Simulation summary

Within PBEsol, YScInN3 (I4mm, tetragonal) is found to have a bulk modulus of 178 GPa.
AuCuSnBi (P3m1, trigonal) was studied in PET-MAD-S 1.6 (machine-learned potential), where its bulk modulus equals 82 GPa.
Within MACE-MPA-0 (machine-learned potential), Pt4In5Ga3 (P-43m) is found to have a bulk modulus of 84 GPa.
Experimentally, InAs (cubic, F-43m) has a bulk modulus of 58 GPa. Within PBE, wurtzite InAs (P6_3mc, hexagonal) is found to have a bulk modulus of 48 GPa.
CuNi3 (Pm-3m, cubic) was studied in PBEsol, where its bulk modulus equals 211 GPa.
Within LDA, TiSnSe4 (P-3m1, trigonal) is found to have a bulk modulus of 41 GPa.
In the lab, TaC (Fm-3m) shows a bulk modulus of 330 GPa. rock salt TaC was studied in vdW-DF-cx, where its bulk modulus equals 341 GPa.
Hg2CdSTe2 (Imm2, orthorhombic) was studied in Stillinger-Weber (force field), where its bulk modulus equals 47 GPa.
Within PET-OMat-S (machine-learned potential), In3Al5Sb8 (Cm, monoclinic) is found to have a bulk modulus of 44 GPa.
Within SevenNet-l3i5 (machine-learned potential), Ba2Fe4S3Se3 (Amm2) is found to have a bulk modulus of 45 GPa.
Within SevenNet-l3i5 (machine-learned potential), NbTiN2 (P-6) is found to have a bulk modulus of 226 GPa.
As measured, unstrained BaTiO3 (cubic perovskite, Pm-3m) has a bulk modulus of 200 GPa. Within SevenNet-0 (machine-learned potential), BaTiO3 (Pm-3m, cubic) (lattice fixed to that of SrTiO3) is found to have a bulk modulus of 218 GPa.
2H-SiGe was studied in SevenNet-l3i5 (machine-learned potential), where its bulk modulus equals 72 GPa.
Within LDA, TiSiO4 (Cmmm, orthorhombic) is found to have a bulk modulus of 277 GPa.
In2Te5 (I4/m, tetragonal) was studied in PET-OMAD-S (machine-learned potential), where its bulk modulus equals 23 GPa.
In experiments on HfO2 (PbCl2 type, Pnma), the bulk modulus is 340 GPa. Within MACE-MPA-0+D3(BJ) (machine-learned potential), t-HfO2 is found to have a bulk modulus of 186 GPa.
Experiment gives GaN (Fm-3m) a bulk modulus of 208 GPa (NaCl type, bulk material, high-pressure phase, high-pressure X-ray diffraction). B1 GaN was studied in MS2, where its bulk modulus equals 246 GPa.
In experiments on ZnTe (zincblende, F-43m), the bulk modulus is 51 GPa. Within PBE+D3(BJ), wurtzite ZnTe (P63mc) is found to have a bulk modulus of 50 GPa.
Within PET-MAD-S 1.6 (machine-learned potential), Au2PdIn (P4/mmm, tetragonal) is found to have a bulk modulus of 117 GPa.
NaBi (P4/mmm) was studied in r2SCAN+SOC, where its bulk modulus equals 29 GPa.
Within PET-OMat-S (machine-learned potential), CaLaPd4Ge4 (C2/m, monoclinic) is found to have a bulk modulus of 90 GPa.
CdI2-type HfSe2 was studied in rev-vdW-DF2, where its bulk modulus equals 35 GPa.
In the lab, VN (B1, Fm-3m) shows a bulk modulus of 268 GPa (film on MgO substrate, may not reflect bulk value). Within MACE-MPA-0 (machine-learned potential), rock salt VN (Fm-3m, cubic) is found to have a bulk modulus of 290 GPa.
Within PET-OMat-S (machine-learned potential), IrNiGe (Pmn2_1, orthorhombic) is found to have a bulk modulus of 197 GPa.